DFT results

Calculations on CH3NCH adsorbed on Ni-terminated δ-Ni2Si(100) (axes b < a < c) with rev-vdW-DF2 yield a shortest bond from adsorbate C to surface Ni of 1.88 Å, a shortest bond from adsorbate N to surface Ni of 1.93 Å, a longest C-H bond length within the adsorbate of 1.11 Å and a longest C-N bond length within the adsorbate of 1.46 Å.
With LAK on r2SCAN geometries, we obtain for a Zn atom (bonded to 5 O; 3.47 Å from the defect) at an O vacancy (charge 0; the missing O was bonded to 3 Ga; nearest metals Ga at 1.5 Å, Ga at 1.7 Å, Ga at 2.3 Å, Ga at 3.1 Å and Zn at 3.1 Å) in amorphous In-Ga-Zn oxide (In:Ga:Zn = 1:4:1) (remark: such values missed their lab check; a learned potential made the glass) a quadrupole coupling C_Q of ⁶⁷Zn of -15.7 MHz.
With r2SCAN + one-dimensional multiphonon theory with HSE06 coupling, we obtain for Au on Si's site next to C on Si's site in diamond cubic Si (space group Fd-3m) (net spin 0 μB at charge +1 and 1 μB at charge 0) (remark: such values missed their lab check badly, and real capture can be far faster) a direct multiphonon capture cross-section at 300 K (hole capture at charge 0) of 1.2e-14 cm².
With DD-RSH-CAM + a hydrogenic model with r2SCAN's band mass, we obtain for interstitial sodium in wurtzite cadmium sulphide (space group P63mc, hexagonal) (remark: a lower state may be missing; this method missed its lab check) a transition level above valence band (+1/0) of 2.78 eV and a transition level below conduction band (+1/0) of 0.03 eV. Measurements on CdS (P63mc) find a defect level below the conduction band of 31.5 meV (for Na, donor, interstitial).
Calculations on oxygen-site carbon in beta-gallium(III) oxide (O site in a shell of 3 Ga, mean radius 1.87 Å, charge states +1 and 0 with net moments of 1 μB and 0 μB respectively) with HSE06 (remark: one charge is never the lowest (negative U); such values missed their lab check) yield a relaxation energy (charge +1, from the geometry of charge 0) of 1.24 eV, a Huang Rhys factor (charge +1, from the geometry of charge 0) of 29, an effective phonon energy (charge +1, along the +1/0 configuration coordinate) of 37 meV, a relaxation energy (charge 0, from the geometry of charge +1) of 1.48 eV, a Huang Rhys factor (charge 0, from the geometry of charge +1) of 31 and an effective phonon energy (charge 0, along the +1/0 configuration coordinate) of 44 meV.
With ωB97X-D3(BJ), we obtain for gaseous ZrCl2(NH2)⁻ (singlet, anion of: amidodichlorozirconium) a Hirshfeld charge on the Zr atom of 0.01 e, a Hirshfeld charge on each Cl atom of -0.36 e and a Hirshfeld charge on the amido ligand of -0.28 e.
With r2SCAN, we obtain for aluminum-site phosphorus in CuAu-ordered Ga0.5Al0.5As (space group P-4m2, tetragonal) (chemically ordered alloy) a Bader charge of the P atom (defect charge +2) of -0.11 e, a Bader charge of the P atom (defect charge +1) of -0.01 e, a Bader charge of the P atom (defect charge 0) of -0.17 e and a Bader charge of the P atom (defect charge -1) of -0.28 e.
Calculations on brittle cleavage along a (0001) sheet of Al solutes occupying Ru lattice sites in ruthenium metal (Ru) (space group P63/mmc, hexagonal) (aluminum sheet concentration 3.95/nm², equivalent to 1 in every 4 primitive planar cells, neutral supercell, split at an interlayer distance of 2.13 Å) with r2SCAN yield a traction (at a rigid opening of 2.2 Å) of 6.80 GPa.
With HSE06 on r2SCAN+rVV10 geometries, we obtain for Hf0.5Zr0.5O2 + 18.8 at.% Yb (cation basis), orthorhombic Pbca, antipolar, with 4.69% of O sites empty to balance the dopant charge (zero external stress, random alloy modelled by one Hf13Zr13Yb6O61 SQS) (remark: not checked against measurements; the polar phase is strongly distorted; a more distorted form of the stress-free antipolar phase is lower; 4f levels left out) a highest filled level relative to the polar Pca21 phase's (aligned at the anions) of -0.01 eV and a lowest empty level relative to the polar Pca21 phase's (aligned at the anions) of 0.41 eV.
With r2SCAN+rVV10//rev-vdW-DF2, we obtain for NiF3 (space group R-3) (remark: open d shells are described poorly without a U; only collinear orders in a small cell were searched) a net magnetic moment per formula unit of 1 μB and a largest atomic moment of 1.43 μB.
With r2SCAN+rVV10, we obtain for wurtzite AlN with Gd on 4.17% of the cation sites (stress-free, one quasi-random Al46Gd2N48 cell, lowest unconstrained path found for polarization reversal in 48 formula units) (remark: 4f levels left out) a volume per cation site (at the transition state) of 21.74 Å³, a c/a ratio (at the transition state) of 1.618 and a theoretical band gap (at the transition state) of 4.08 eV.
Calculations on Ge in place of one Si atom 4.5 Å below the Si-terminated hexagonal MoSi2(10-11) surface with rev-vdW-DF2 (remark: this method missed its lab check on pure metals) yield a substitution energy (Ge taken from solid Ge, Si returned to solid Si) of 0.63 eV.
With HSE06, we obtain for a Si vacancy near the heterointerface of Si0.5Ge0.5 coherently grown on Si(001) (2.0 Å into the Si from interface 1, at a site bonded to 4 Si) (remark: one site in one model; a nearby site is lower; a lower state of another sort isn't counted; this method missed its lab check) an effective correlation energy U (charge +1) of 0.12 eV, an effective correlation energy U (charge 0) of 0.52 eV and an effective correlation energy U (charge -1) of -0.03 eV.
With ωB97M-V/SMD//B3LYP-D4 with no outer waters, we obtain for the aqueous conversion of [Cu(C6H4O2)(H2O)2] (distorted tetrahedral, doublet, ligand bound by 2 phenolic O) to [Cu(C6H5O2)(OH)(H2O)] (square planar, doublet, ligand bound by 1 phenolic O and 1 phenolic OH, protonated at coordinated phenolic O) (balanced by liquid water; ligand, in any protonation state: catecholate) (remark: not checked against measurements; a ligand is largely a radical, so the oxidation state is only formal) a standard Gibbs energy change at 25 °C of 8.3 kJ/mol.
With r2SCAN on HSE06 geometries, we obtain for the oxygen vacancy complexed with the oxygen vacancy in quartz (silicon dioxide) (space group P3221, trigonal) (defect charge +1, electron spin 1/2, point symmetry ~C1) (remark: this charge is never the stable one) a net spin on all the O atoms of 0.22 electrons and a net spin on all the Si atoms of 0.78 electrons.
With PBE0-D3(BJ) on r2SCAN+rVV10 geometries, we obtain for the reaction Si-CH3 + H2O → Si-OH + CH4 of one molecule with one Si-CH3 bond in hydrogenated amorphous silicon carbide (SiC:H) with 42% H (modelled as Si40C44H60) (at one 1.88 Å bond picked as typical, with the attacked Si bonded to 1 H and 3 C, and the leaving C to 3 H and 1 Si at angles of 109°, 111° and 115° to the bond) (remark: not checked against measurements; the glass is a bond-switching model) an energy of the molecule beside the bond before it reacts (relative to the free gas and the empty glass) of 0.03 eV.